Calculated properties

Compound & Case & Method & Remark & Adsorption energy (F taken from gaseous HF minus ½ H2, negative if exothermic) [eV] \\
\hline
F adsorbed on Ni/Si-terminated NiSi(010) & cell convention b < a < c, F, 1.7 nm⁻², minimum-energy site & BEEF-vdW on rescaled rev-vdW-DF2 geometries & the same calculation in rev-vdW-DF2 missed its lab check on pure metals & -1.58 \\